Computed values

r²SCAN gives Rb₂Na₂CmO₄ (space group C2/m) a total magnetization of 0.00 μB per formula unit.

r²SCAN gives SrGaCmO4 (space group I4mm) a total magnetization of 0.00 μB per formula unit.

r²SCAN+rVV10 gives BaCmAgPo₃ (space group Cmcm) a total magnetization of 0.00 μB per formula unit.

r²SCAN gives Ce3Cm5N8 (space group R-3m) a total magnetization of 0.00 μB per formula unit.

r²SCAN gives Na₂Cm(CO₃)(PO₄) (space group P2₁/m) a total magnetization of 0.00 μB per formula unit.

r²SCAN predicts that LiCmCl₄ (space group I4₁/a) has a total magnetization of 7 μB per formula unit and a saturation magnetisation μ_0M_s of 0.58 T.

r²SCAN+rVV10 predicts that EuCuCmTe₃ (space group Cmcm) has a total magnetization of 7 μB per formula unit and a saturation magnetisation μ_0M_s of 0.46 T.

r²SCAN predicts that CmCoH₄ (space group Cmcm) has a total magnetization of 0.00 μB per formula unit.

r²SCAN predicts that Sr₂PdCmO₆ (space group P2₁/c) has a total magnetization of 6 μB per formula unit, a saturation magnetisation μ_0M_s of 0.50 T and a spin polarization at EF of 100 %.

r²SCAN+rVV10 gives BiCmI6 (space group C2) a total magnetization of 7 μB per formula unit and a saturation magnetisation μ_0M_s of 0.23 T.

r²SCAN+U gives YbFe₄Cm₃O₁₂ (space group Pm) a total magnetization of 6 μB per formula unit and a saturation magnetisation μ_0M_s of 0.30 T.

r²SCAN predicts that YCmS₃ (space group Cmcm) has a total magnetization of 0.00 μB per formula unit.